Simulation summary

1. KIBr2 (R-3m): PBEsol+D4 minimum optical phonon frequency ω_min at the Γ point (imaginary modes negative) 30.44 1/cm, ⟨ε∞⟩ 4.222, polarization-averaged long-wavelength refractive index 2.055, ne − no 0.696